When a Ga atom (bonded to 4 O; 2.93 Å from the defect) at interstitial H (charge -1; as H on metal; nearest metals Zn at 1.7 Å, In at 1.9 Å, Ga at 2.9 Å, In at 3.1 Å and Ga at 3.5 Å) in a-InGaZnO₄ obtained at a quenching rate of 270 K ps⁻¹ is calculated with r²SCAN (remark: not checked against measurements; a learned potential made the glass; usually not the lowest form at this charge; includes a lasting rearrangement of the glass; without the cell's charged background, about 0.2 eV higher per unit of positive charge; with the core hole its sign may differ), the initial-state gallium 1s core-electron binding energy minus its mean value in the film without defects is 0.03 eV and the ΔEB(Ga 1s, initial state) with respect to the same site in the defect-free cell is -0.01 eV.